trigonal ScInSnF₆ (P3, #143), 2D slab, 2 monolayers / vdW-DF-C09 / energy of cleavage 0.89 J m-2
orthorhombic BaMgH₄(110) surface (Cmcm, #63), 11.8 Å thick layer / r2SCAN / E_vac − E_CBM 0.80 eV
Ge2SbAsF10 (P1) / r2SCAN+rVV10 / direction-averaged hole mass m_h (harmonic mean) 3.517 m0
ZnInF5 (C2/c), neutral He interstitial, 28-atom cell / HSE06 / calculated maximum gap around the Fermi energy 5.638 eV / calculated E_gap (HOMO-LUMO) 5.638 eV